1. amorphous Al₂O₃ film on amorphous InGaZn₄O₇, added Mg atom (bonded to 5 O at 1.95 to 2.17 Å; 2.3 Å into the amorphous InGaZn4O7 from the interface) at Mg on Zn's site with added H (charge +1; 2.2 Å into the amorphous InGaZn4O7 from the interface) in a stack: HSE06 ΔSCF (remark: atoms' shifts narrowly missed their lab check; one small model of the interface) core-level Mg 2p binding energy (from the valence band maximum of amorphous InGaZn4O7, calibrated to one measured line) 47.25 eV